compound  space group  case  theory  remark  result
B82-Zr₂Al  P6₃/mmc  single manganese impurity atom  r2SCAN  it replaces Al; with a chemical potential of -1.16 eV for the replaced atom  heat of solution ΔH_sol from the pure element 0.29 eV
DyFeC₂  Amm2  dilute oxygen incorporated on the carbon sublattice  r2SCAN  with a chemical potential of 0.0 eV for the replaced atom  heat of solution ΔH_sol from the pure element -2.28 eV
ThPtGa  P-62m  dilute Si solute  r2SCAN  it replaces Ga; with a chemical potential of -0.79 eV for the replaced atom  heat of solution ΔH_sol from the pure element -0.45 eV
Co₃Ru  P6̄m2  single nickel impurity atom  r2SCAN  it replaces Ru; with a chemical potential of 0.0 eV for the replaced atom  heat of solution ΔH_sol from the pure element -0.51 eV
TiS  P-6m2  dilute Si solute  r2SCAN  it replaces S; with a chemical potential of -2.97 eV for the replaced atom  heat of solution ΔH_sol from the pure element 0.29 eV
Ti6Si2B  P-62m  dilute Co solute  r2SCAN  it replaces B; with a chemical potential of -1.97 eV for the replaced atom  heat of solution ΔH_sol from the pure element 0.07 eV
NbGe₂  P6₂22  single phosphorus impurity atom  r2SCAN  it replaces Ge; with a chemical potential of -0.07 eV for the replaced atom  heat of solution ΔH_sol from the pure element -0.37 eV
zinc-blende HgSe  -  single iron impurity atom  r2SCAN+rVV10  it replaces Hg; with a chemical potential of -0.46 eV for the replaced atom  heat of solution ΔH_sol from the pure element -0.38 eV
CePd₂Si₂  I4/mmm  single phosphorus impurity atom  r2SCAN  it replaces Si; with a chemical potential of -1.08 eV for the replaced atom  heat of solution ΔH_sol from the pure element -1.59 eV
L12 TiAl₃  -  single magnesium impurity atom  r2SCAN  it replaces Ti; with a chemical potential of -1.63 eV for the replaced atom  heat of solution ΔH_sol from the pure element 0.13 eV
2H-NbSe₂  P6₃/mmc  single manganese impurity atom  r2SCAN+rVV10  it replaces Nb; with a chemical potential of -2.67 eV for the replaced atom  heat of solution ΔH_sol from the pure element -1.14 eV
LaRhSn₂  Cmcm  single manganese impurity atom  r2SCAN  it replaces Rh; with a chemical potential of -1.02 eV for the replaced atom  heat of solution ΔH_sol from the pure element 0.38 eV
Co₂Ta₉S₆  P6̄2m  single aluminum impurity atom  r2SCAN  it replaces Co; with a chemical potential of -0.43 eV for the replaced atom  heat of solution ΔH_sol from the pure element -0.20 eV
rock-salt VN  Fm-3m  dilute Mo solute  r2SCAN  it replaces V; with a chemical potential of -1.42 eV for the replaced atom  heat of solution ΔH_sol from the pure element 0.66 eV
La₂Rh₃Sn₅  Ibam  single molybdenum impurity atom  r2SCAN  it replaces Rh; with a chemical potential of -0.9 eV for the replaced atom  heat of solution ΔH_sol from the pure element 1.16 eV
body-centered cubic W  -  single bismuth impurity atom  r2SCAN  it replaces W  heat of solution ΔH_sol from the pure element 3.93 eV; solution energy E_sol at solute saturation 3.93 eV; solute-induced volume change 6.3 Å³ per solute atom; strongest impurity–vacancy binding energy (vacancy on a neighbouring site) 1.37 eV
A15 V₃Si  -  dilute boron incorporated on the silicon sublattice  r2SCAN  with a chemical potential of -1.87 eV for the replaced atom  heat of solution ΔH_sol from the pure element -0.12 eV
CaAg₂Ge₂  I4/mmm  single yttrium impurity atom  r2SCAN  it replaces Ca; with a chemical potential of -1.68 eV for the replaced atom  heat of solution ΔH_sol from the pure element -2.08 eV
Ti4GeSi7  I212121  dilute B solute on Si's site  r2SCAN  with a chemical potential of -0.05 eV for the replaced atom  heat of solution ΔH_sol from the pure element 1.66 eV
CrNiP  Pnma  single niobium impurity atom  r2SCAN  it replaces Cr; with a chemical potential of -0.87 eV for the replaced atom  heat of solution ΔH_sol from the pure element -1.38 eV
MnPt  P4/mmm  dilute Co solute  r2SCAN  it replaces Mn; with a chemical potential of -1.23 eV for the replaced atom  heat of solution ΔH_sol from the pure element 0.06 eV
Y₃Rh  Pnma  single chromium impurity atom  r2SCAN  it replaces Rh; with a chemical potential of -2.08 eV for the replaced atom  heat of solution ΔH_sol from the pure element 0.67 eV
SrNiSn₃  I4mm  single cobalt impurity atom  r2SCAN  it replaces Ni; with a chemical potential of -0.42 eV for the replaced atom  heat of solution ΔH_sol from the pure element 0.24 eV
3R-CaSi₂  R3̄m  single gallium impurity atom  r2SCAN  it replaces Si; with a chemical potential of -0.07 eV for the replaced atom  heat of solution ΔH_sol from the pure element -0.11 eV